amorphous InGaZnO4 of low density (4.75 g/cm³), O atom (bonded to 1 In, 1 Ga and 1 Zn; 3.39 Å from the defect) at interstitial H (charge -1; as a hydroxyl; nearest metals Ga at 2.4 Å, Zn at 2.7 Å, In at 2.7 Å, In at 2.9 Å and Ga at 2.9 Å) by r2SCAN (remark: not checked against measurements; a learned potential made the glass; it may ionize in a larger cell; metals trap two of the electrons, and in HSE06 such forms are almost never as stable as charge +1; without the cell's charged background, about 0.2 eV higher per unit of positive charge; with the core hole its sign may differ) => initial-state contribution to the O 1s binding energy shift from the average over O atoms in the defect-free film 0.06 eV, change in the atom's initial-state O 1s binding energy on introducing the defect -0.12 eV